CrVO4-type InPO4 in Cmcm
functional: HSE
κL along the highest-κL direction (HSE06, 300 K): 11.66 W/(m·K)

BaLa4Si3O13 in P21/m
functional: HSE
κL along the highest-κL direction (HSE06, 300 K): 1.61 W/(m·K)

Ba2GaLaO5 in No. 14, temperature: 300
functional: HSE
κL along the highest-κL direction (HSE06, 300 K): 1.30 W/(m·K)
directionally averaged lattice thermal conductivity κL of the isotopically pure crystal at room temperature from the HSE06 phonon BTE: 1.26 W/(m·K)
fraction of the scattering of heat-carrying phonons arising from four-phonon (4ph) processes in an HSE06 Boltzmann transport calculation at room temperature: 13.5 %
Λ50 at room temperature (phonon BTE, HSE06): 9.8 nm
BTE-calculated a-axis lattice thermal conductivity κL at room temperature at the HSE06 level: 1.18 W/(m·K)
κ_lat along the b axis at room temperature from the phonon Boltzmann equation in HSE06: 1.29 W/(m·K)

SrBiScHfO6 in Pc, temperature: 300
functional: HSE
κL along the highest-κL direction (HSE06, 300 K): 2.06 W/(m·K)
directionally averaged lattice thermal conductivity κL of the isotopically pure crystal at room temperature from the HSE06 phonon BTE: 1.81 W/(m·K)
fraction of the scattering of heat-carrying phonons arising from four-phonon (4ph) processes in an HSE06 Boltzmann transport calculation at room temperature: 14.1 %
Λ50 at room temperature (phonon BTE, HSE06): 39.0 nm
BTE-calculated a-axis lattice thermal conductivity κL at room temperature at the HSE06 level: 1.99 W/(m·K)
κ_lat along the b axis at room temperature from the phonon Boltzmann equation in HSE06: 1.62 W/(m·K)

Al2O3 in Pbcn
functional: HSE
κL along the highest-κL direction (HSE06, 300 K): 23.31 W/(m·K)

TlBaLaSi3O9 in P-1, temperature: 300
functional: HSE
κL along the highest-κL direction (HSE06, 300 K): 0.86 W/(m·K)
directionally averaged lattice thermal conductivity κL of the isotopically pure crystal at room temperature from the HSE06 phonon BTE: 0.76 W/(m·K)
fraction of the scattering of heat-carrying phonons arising from four-phonon (4ph) processes in an HSE06 Boltzmann transport calculation at room temperature: 16.7 %
Λ50 at room temperature (phonon BTE, HSE06): 1.7 nm
BTE-calculated a-axis lattice thermal conductivity κL at room temperature at the HSE06 level: 0.74 W/(m·K)
κ_lat along the b axis at room temperature from the phonon Boltzmann equation in HSE06: 0.72 W/(m·K)

BaHf2HgO12Sr2Zr2 in No. 5, temperature: 300
functional: HSE
κL along the highest-κL direction (HSE06, 300 K): 1.84 W/(m·K)
directionally averaged lattice thermal conductivity κL of the isotopically pure crystal at room temperature from the HSE06 phonon BTE: 1.59 W/(m·K)
fraction of the scattering of heat-carrying phonons arising from four-phonon (4ph) processes in an HSE06 Boltzmann transport calculation at room temperature: 14.7 %
Λ50 at room temperature (phonon BTE, HSE06): 3.5 nm
BTE-calculated a-axis lattice thermal conductivity κL at room temperature at the HSE06 level: 1.84 W/(m·K)
κ_lat along the b axis at room temperature from the phonon Boltzmann equation in HSE06: 1.41 W/(m·K)